Calculated properties

Task: estimate the PET-MAD-S 1.6 (machine-learned potential) result for CdGe₃C₂ (P3m1, #156) (P = 5 GPa) (remark: without LO-TO splitting).
Answer: highest optical phonon frequency at Γ 749 1/cm

Task: estimate the HSE06 result for ZnAuRuV (F4̄3m, #216) (remark: without LO-TO splitting).
Answer: highest optical phonon frequency at Γ 219 1/cm

Q: What does GGA-PBEsol give for Ir₂CaO₆ (P3̄1m, #162) (remark: without LO-TO splitting)?
A: The highest optical phonon frequency at Γ is 635 1/cm.

Task: estimate the GGA-PBEsol result for alpha-Mg₂C₃ (-2.4% equibiaxial strain in (001)) (remark: without LO-TO splitting).
Answer: highest optical phonon frequency at Γ 1772 1/cm

Q: What does PET-MAD-S 1.6 (machine-learned potential) give for Ti₂NbHfN₂ (Pm, #6) (remark: without LO-TO splitting)?
A: The highest optical phonon frequency at Γ is 574 1/cm.

Q: What does GGA-PBEsol give for CuWTaTi (F4̄3m, #216) (remark: without LO-TO splitting)?
A: The highest optical phonon frequency at Γ is 241 1/cm.

Q: What does GGA-PBEsol give for AlSc₂N₃ (C2/m, #12) (+1.5% [010]/[100] shear strain) (remark: without LO-TO splitting)?
A: The highest optical phonon frequency at Γ is 737 1/cm.

Q: What does AM05 give for Al₃Cu₂La (P6/mmm, #191) (remark: without LO-TO splitting)?
A: The highest optical phonon frequency at Γ is 438 1/cm.